Within DFT (PBEsol), RuNiCuAl3 (space group Cmcm) is found to have a volume of 13 Å³ per atom.